DFT results

Compound; System; Theory; Remark; Result
amorphous oxide with a metal composition of In:Ga:Zn = 1:1:4; "O atom (bonded to 1 Ga and 3 Zn; 2.79 Å from the defect) at an O vacancy with one H 4.2 Å away (charge -1; as H on metal; the missing O was bonded to 1 In and 3 Zn; the metals nearest to the vacant site are Ga at 1.5 Å, In at 1.8 Å, Zn at 2.5 Å, Zn at 2.6 Å and Zn at 3.3 Å)"; LAK on r²SCAN geometries; "such values missed their lab check; a learned potential made the glass; metals trap two of the electrons, and in HSE06 such forms are almost never as stable as charge +1"; C_Q(¹⁷O) 2.56 MHz
the gas-phase ligand exchange AlH2F + BH3 → AlH3 + BH2F; -; ωB97X-D3(BJ); -; "d(Al–H) of the new bond in the first product 1.59 Å; Mayer's bond order for the new aluminum-hydrogen bond in the first-listed product 0.95; partial atomic charge (Hirshfeld) on Al in product 1 0.49 e; newly formed B–F bond distance in product 2 1.32 Å; Mayer bond order between the newly bonded B and F atoms in the second product 1.21; B Hirshfeld charge (product 2) 0.26 e"
non-crystalline SiOCN with 11 atom % H (represented by Si40O40N18C10H14); reaction Si-C + HCl → Si-Cl + H-C of one molecule with one Si-C bond, at one 2.02 Å bond picked as typical, with the attacked Si bonded to 2 O and 2 C, and the leaving C to 4 Si at angles of 100°, 110° and 122° to the bond, with the molecule beside it, before it reacts; r²SCAN+rVV10; the glass is a bond-switching model; "d(Si–C) between the attacked and leaving atoms 2.00 Å; r(Si_attacked–Cl_molecule) 3.87 Å; separation between the incoming molecule's Cl and the transferred H 1.39 Å; leaving C–transferred H separation 3.75 Å"
α-quartz silica; Ge–Ga complex (GeSi–GaSi), charge +1, spin 1, about C1 symmetry, nucleus: O with 1 Si at 1.70 Å and 1 Ga at 1.90 Å, 2.84 Å from the atom with the most spin; r²SCAN on HSE06 geometries; in a test radical the isotropic part was over 25% off the all-electron value; "isotropic ¹⁷O hyperfine constant A_iso -36.1 MHz; anisotropic part b of the ¹⁷O hyperfine interaction (A∥ = a_iso + 2b) -46.2 MHz"